rev-vdW-DF2 gives the reaction TiCl* → Ti* + Cl* on Si-terminated C54-TiSi2(111) precovered with 8.8 Si per nm² (slab cell with a surface area of 1.36 nm²) a d<sub>TS</sub>(Ti-Cl), breaking bond of 3.61 Å, a ν<sub>imag</sub> of the transition state (magnitude, slab frozen) of 24 cm⁻¹, a Bader charge on the adsorbate in the transition state (net) of 0.36 e and a change in forward activation energy on including zero-point energy of 0.00 eV.